When orthorhombic ScSe2 (Pma2, no. 28) (in the unit cell of LaSe2) is calculated with HSE06 hybrid DFT, the computed Eg is 0.50 eV.
When rhombohedral Nb3Ru4In (R-3m, no. 166) (ε_biax = +1.5% in the (0001) plane, all other strains zero) is calculated with HSE12s, the computed Eg is 0.00 eV.
Experimentally, unstrained NiMoO4 (C2/m) has a band gap of 2.0 eV. When α-NiMoO4 (C2/m, no. 12) (ε_biax = +2.4% in the (100) plane, all other strains zero) is calculated with HSE06 hybrid DFT, the computed Eg is 4.24 eV.
When trigonal RbCrS2O8 (P-3, no. 147) (+1.2% shear deformation between [0001] and [1-100]) is calculated with HSE06 hybrid DFT, the computed Eg is 4.98 eV.